| formula | symmetry | theory | result |
|---|---|---|---|
| Ru3Sn4Sb3 | Im-3m | r2SCAN | density ρ 9.16 g/cm^3; formation energy ΔE_cp relative to the most competing phases 14 meV per atom; atomisation energy per atom 4.15 eV/atom; DOS at E_F 0.04 per eV per atom |
| tetragonal Ta5Ni13Pd2 | I4/mmm | r2SCAN | density ρ 12.53 g/cm^3; formation energy ΔE_cp relative to the most competing phases 20 meV per atom; atomisation energy per atom 5.76 eV/atom; DOS at E_F 0.37 per eV per atom |
| Pd3Hg | P63/mmc | r2SCAN | density ρ 13.35 g/cm^3; formation energy ΔE_cp relative to the most competing phases 22 meV per atom; atomisation energy per atom 3.34 eV/atom; DOS at E_F 1.06 per eV per atom |
| LiB3N | P21/c | r2SCAN | density ρ 2.19 g/cm^3; formation energy ΔE_cp relative to the most competing phases 266 meV per atom; atomisation energy per atom 5.41 eV/atom |